Computed values

crystal & symmetry & functional & result \\
\hline
Sc2HfRh4Zn & R-3m, rhombohedral & r²SCAN & Im ε_inter at ħω = 3 eV 11; Im ε_inter at ħω = 5 eV 16 \\
Ta4BTe5 & C2/m, monoclinic & r²SCAN & Im ε_inter at ħω = 3 eV 11; Im ε_inter at ħω = 5 eV 11 \\
MgCuSn2As4 & I-4, tetragonal & r2SCAN+rVV10 & Im ε_inter at ħω = 0.5 eV 6.1; Im ε_inter at ħω = 0.75 eV 10; Im ε_inter at ħω = 1 eV 8.1; Im ε_inter at ħω = 1.25 eV 4.1; Im ε_inter at ħω = 1.5 eV 2.3; Im ε_inter at ħω = 2 eV 8.5 \\
LaY2Mg3RhIr2 & Amm2 & r²SCAN & Im ε_inter at ħω = 3 eV 15; Im ε_inter at ħω = 5 eV 6.5 \\
Ti4GaSi & P4/mcc, tetragonal & r²SCAN & Im ε_inter at ħω = 3 eV 12; Im ε_inter at ħω = 5 eV 10 \\
CaIrAs & Cmcm, orthorhombic & r²SCAN & Im ε_inter at ħω = 3 eV 8.5; Im ε_inter at ħω = 5 eV 8.5 \\
Mg & I4/mmm, tetragonal & r²SCAN & Im ε_inter at ħω = 3 eV 1.9; Im ε_inter at ħω = 5 eV 0.37 \\
PdAu3In3Sn3 & P3m1, trigonal & r²SCAN & Im ε_inter at ħω = 0.5 eV 77; Im ε_inter at ħω = 0.75 eV 53; Im ε_inter at ħω = 1 eV 45; Im ε_inter at ħω = 1.25 eV 46; Im ε_inter at ħω = 1.5 eV 37; Im ε_inter at ħω = 2 eV 27 \\
Sc2Fe5C4 & Fmmm, orthorhombic & r²SCAN & Im ε_inter at ħω = 0.5 eV 41; Im ε_inter at ħω = 0.75 eV 29; Im ε_inter at ħω = 1 eV 27; Im ε_inter at ħω = 1.25 eV 22; Im ε_inter at ħω = 1.5 eV 22; Im ε_inter at ħω = 2 eV 22 \\
Ti6C2ON3 & C2/m, monoclinic & r²SCAN & Im ε_inter at ħω = 3 eV 5.4; Im ε_inter at ħω = 5 eV 9.5 \\
Sc4MgGa5 & P4/mmm, tetragonal & r²SCAN & Im ε_inter at ħω = 0.5 eV 49; Im ε_inter at ħω = 0.75 eV 40; Im ε_inter at ħω = 1 eV 36; Im ε_inter at ħω = 1.25 eV 40; Im ε_inter at ħω = 1.5 eV 35; Im ε_inter at ħω = 2 eV 25 \\
YNi4Pt & F-43m, cubic & r²SCAN & Im ε_inter at ħω = 3 eV 9.8; Im ε_inter at ħω = 5 eV 8.0 \\
Pd5AlSb & P4/mmm & r²SCAN & Im ε_inter at ħω = 0.5 eV 9.8; Im ε_inter at ħω = 0.75 eV 30; Im ε_inter at ħω = 1 eV 57; Im ε_inter at ħω = 1.25 eV 66; Im ε_inter at ħω = 1.5 eV 49; Im ε_inter at ħω = 2 eV 27 \\
Ba2Ag4GeBi3 & P-4m2, tetragonal & r2SCAN+rVV10 & Im ε_inter at ħω = 3 eV 14; Im ε_inter at ħω = 5 eV 6.6 \\
Ag3Au4Al2 & C2/m, monoclinic & r²SCAN & Im ε_inter at ħω = 0.5 eV 62; Im ε_inter at ħω = 0.75 eV 37; Im ε_inter at ħω = 1 eV 23; Im ε_inter at ħω = 1.25 eV 16; Im ε_inter at ħω = 1.5 eV 20; Im ε_inter at ħω = 2 eV 13 \\
AgGa6Al & P-1, triclinic & r²SCAN & Im ε_inter at ħω = 3 eV 11; Im ε_inter at ħω = 5 eV 2.9 \\